{"formula": "Sn₂In₄Au₃", "sg": "#164", "case": "neutral Sn self-interstitial, supercell of 36 atoms", "xc": "DFT (r2SCAN)", "average DOS within approximately ±0.4 eV of the Fermi level [states/eV per atom]": 0.333}
{"formula": "Cd2HgTe3", "sg": "Pmn21", "case": "(100) surface, 6.9 Å film", "xc": "r2SCAN+rVV10", "calculated direct gap E_g,dir [eV]": 1.551}
{"formula": "ordered CaCuP₀.₅As₀.₅", "sg": "#187", "xc": "DFT (PBEsol)", "average volume per atom [Å³/atom]": 18.6}
{"formula": "ordered AlP₀.₂₅As₀.₅Sb₀.₂₅(100) surface", "sg": "#121", "case": "14.4 Å slab", "xc": "hybrid DFT (HSE06)", "calculated direct gap E_g,dir [eV]": 0.970}
{"formula": "ordered Na₀.₂₅Li₀.₇₅S", "sg": "#21", "xc": "DFT (PBEsol)", "density [g/cm³]": 1.607, "mean distance to the closest neighbouring atom [Å]": 2.324, "cell parameter a [Å]": 6.428, "unit-cell edge length b [Å]": 8.217, "lattice parameter c [Å]": 6.730, "average bond length from Li to its 4 closest atoms [Å]": 2.488}
{"formula": "ScPdNi4", "sg": "F-43m", "case": "neutral Pd-on-Ni antisite, 24-atom cell, from the pure elements", "xc": "DFT (PBEsol)", "formation energy E_f [eV]": 0.12}
{"formula": "CaIr2Ge2", "sg": "I4/mmm", "xc": "DFT (r2SCAN)", "cell parameter a [Å]": 4.160, "lattice parameter c [Å]": 10.36}
{"formula": "Pd₃VHfTe₁₀", "sg": "#1", "case": "neutral Te vacancy (site 7 of 10), 30-atom supercell, referenced to the pure elements", "xc": "DFT (LDA)", "remark": "doubtful: it includes the strain energy of another functional's geometry", "formation energy E_f [eV]": 1.86}